First-principles data

Q: What does r²SCAN+rVV10 give for the etch step COF2(g) → COF (on 1 Ni and 1 O) + F (on 2 Ni), with the surface's Ni-O parted (COF2 breaking its C-F bond) on bare (100) facet of NiO (1.38 nm^2 surface supercell) (remark: no Hubbard U; the saddle covers only a later part of the step; the saddle covers only part of the step; the saddle may be that of another motion)?
A: The F-C separation at the saddle point (bond broken in the reaction) is 3.48 Å and the lower bound on ν‡, the imaginary frequency at the saddle point is 82 cm⁻¹.

Task: estimate the DFT (r2SCAN) result for migration of F atoms along the symmetric Σ7 [-111] tilt grain boundary on the (321) plane in fcc Rh (remark: this method missed its lab check).
Answer: total activation energy for diffusion along [-111] 1.23 eV, total activation energy for diffusion along [1-45] 1.81 eV, activation energy in the easiest direction minus the bulk value -1.23 eV and activation enthalpy of s·δ·Dgb relative to volume diffusion, lowest-energy direction -2.62 eV